We ran binary-encounter-Bethe (BEB) theory on G0W0 levels//ωB97X-D3(BJ) on gaseous Fe(allyl) (name: (allyl)iron) (remark: not checked against measurements; a ground state's spin is unsure) and found that its total cross section for ionization by electron impact at 8 eV is 0.314 Å², its total cross section for ionization by electron impact at 10 eV is 1.12 Å², its total cross section for ionization by electron impact at 12 eV is 1.87 Å², its total cross section for ionization by electron impact at 15 eV is 3.25 Å², its total cross section for ionization by electron impact at 20 eV is 5.68 Å² and its total cross section for ionization by electron impact at 30 eV is 9.06 Å².

We ran binary-encounter-Bethe (BEB) theory on G0W0 levels//ωB97X-D3(BJ) on gaseous Co(CO)2(NO)(SMe2) (name: dicarbonyl(dimethyl sulfide)(nitrosyl)cobalt) (remark: not checked against measurements; spin-contaminated) and found that its total cross section for ionization by electron impact at 8 eV is 0.0542 Å², its total cross section for ionization by electron impact at 10 eV is 0.665 Å², its total cross section for ionization by electron impact at 12 eV is 1.50 Å², its total cross section for ionization by electron impact at 15 eV is 2.95 Å², its total cross section for ionization by electron impact at 20 eV is 7.15 Å² and its total cross section for ionization by electron impact at 30 eV is 14.1 Å².

We ran binary-encounter-Bethe (BEB) theory on G0W0 levels//ωB97X-D3(BJ) on gaseous Mo(NMe2)4 (name: tetrakis(dimethylamido)molybdenum) (remark: not checked against measurements) and found that its total cross section for ionization by electron impact at 8 eV is 1.06 Å², its total cross section for ionization by electron impact at 10 eV is 2.93 Å², its total cross section for ionization by electron impact at 12 eV is 5.06 Å², its total cross section for ionization by electron impact at 15 eV is 9.49 Å², its total cross section for ionization by electron impact at 20 eV is 19.0 Å² and its total cross section for ionization by electron impact at 30 eV is 32.1 Å².

We ran binary-encounter-Bethe (BEB) theory on G0W0 levels//ωB97X-D3(BJ) on gaseous In(SiH3)2 (name: bis(silyl)indium) (remark: not checked against measurements) and found that its total cross section for ionization by electron impact at 8 eV is 0.227 Å², its total cross section for ionization by electron impact at 10 eV is 0.935 Å², its total cross section for ionization by electron impact at 12 eV is 1.79 Å², its total cross section for ionization by electron impact at 15 eV is 4.21 Å², its total cross section for ionization by electron impact at 20 eV is 7.82 Å² and its total cross section for ionization by electron impact at 30 eV is 12.1 Å².

We ran binary-encounter-Bethe (BEB) theory on G0W0 levels//ωB97X-D3(BJ) on gaseous Si(NMe2)2(OiPr) (name: bis(dimethylamido)(isopropoxo)silicon) (remark: not checked against measurements) and found that its total cross section for ionization by electron impact at 8 eV is 0.138 Å², its total cross section for ionization by electron impact at 10 eV is 0.830 Å², its total cross section for ionization by electron impact at 12 eV is 1.87 Å², its total cross section for ionization by electron impact at 15 eV is 4.65 Å², its total cross section for ionization by electron impact at 20 eV is 11.5 Å² and its total cross section for ionization by electron impact at 30 eV is 21.5 Å².

When gaseous MoCp(CO)(NO) (name: carbonyl(cyclopentadienyl)(nitrosyl)molybdenum) is calculated with binary-encounter-Bethe (BEB) theory on G0W0 levels//ωB97X-D3(BJ) (remark: not checked against measurements), the total cross section for ionization by electron impact at 8 eV is 0.180 Å², the total cross section for ionization by electron impact at 10 eV is 1.26 Å², the total cross section for ionization by electron impact at 12 eV is 2.78 Å², the total cross section for ionization by electron impact at 15 eV is 5.07 Å², the total cross section for ionization by electron impact at 20 eV is 10.0 Å² and the total cross section for ionization by electron impact at 30 eV is 17.2 Å².

We ran binary-encounter-Bethe (BEB) theory on G0W0 levels//ωB97X-D3(BJ) on gaseous PdCp2 (name: bis(cyclopentadienyl)palladium) (remark: not checked against measurements; a ground state's spin is unsure) and found that its total cross section for ionization by electron impact at 8 eV is 0.444 Å², its total cross section for ionization by electron impact at 10 eV is 1.70 Å², its total cross section for ionization by electron impact at 12 eV is 3.65 Å², its total cross section for ionization by electron impact at 15 eV is 7.46 Å², its total cross section for ionization by electron impact at 20 eV is 14.1 Å² and its total cross section for ionization by electron impact at 30 eV is 23.5 Å².

When gaseous Co(CO)2(NO) (name: dicarbonyl(nitrosyl)cobalt) is calculated with binary-encounter-Bethe (BEB) theory on Hartree-Fock orbitals with an ωB97M-V threshold (remark: not checked against measurements; its ionization threshold is unsure; spin-contaminated), the total cross section for ionization by electron impact at 8 eV is 0.0315 Å², the total cross section for ionization by electron impact at 10 eV is 0.475 Å², the total cross section for ionization by electron impact at 12 eV is 0.895 Å², the total cross section for ionization by electron impact at 15 eV is 1.49 Å², the total cross section for ionization by electron impact at 20 eV is 2.78 Å² and the total cross section for ionization by electron impact at 30 eV is 5.82 Å².

We ran binary-encounter-Bethe (BEB) theory on G0W0 levels//ωB97X-D3(BJ) on gaseous Co(O2CH) (name: (formato)cobalt) (remark: not checked against measurements) and found that its total cross section for ionization by electron impact at 8 eV is 0.0166 Å², its total cross section for ionization by electron impact at 10 eV is 0.237 Å², its total cross section for ionization by electron impact at 12 eV is 0.713 Å², its total cross section for ionization by electron impact at 15 eV is 1.72 Å², its total cross section for ionization by electron impact at 20 eV is 3.53 Å² and its total cross section for ionization by electron impact at 30 eV is 6.23 Å².

When gaseous Mo(NtBu)2Me (name: bis(tert-butylimido)(methyl)molybdenum) is calculated with binary-encounter-Bethe (BEB) theory on G0W0 levels//ωB97X-D3(BJ) (remark: not checked against measurements), the total cross section for ionization by electron impact at 8 eV is 0.117 Å², the total cross section for ionization by electron impact at 10 eV is 0.790 Å², the total cross section for ionization by electron impact at 12 eV is 2.28 Å², the total cross section for ionization by electron impact at 15 eV is 6.38 Å², the total cross section for ionization by electron impact at 20 eV is 15.0 Å² and the total cross section for ionization by electron impact at 30 eV is 26.9 Å².

We ran binary-encounter-Bethe (BEB) theory on Hartree-Fock orbitals with an ωB97M-V threshold on gaseous Ti(GeH3)(NMe2)3 (name: tris(dimethylamido)(germyl)titanium) (remark: not checked against measurements) and found that its total cross section for ionization by electron impact at 8 eV is 0.00261 Å², its total cross section for ionization by electron impact at 10 eV is 0.635 Å², its total cross section for ionization by electron impact at 12 eV is 2.00 Å², its total cross section for ionization by electron impact at 15 eV is 4.99 Å², its total cross section for ionization by electron impact at 20 eV is 11.5 Å² and its total cross section for ionization by electron impact at 30 eV is 21.4 Å².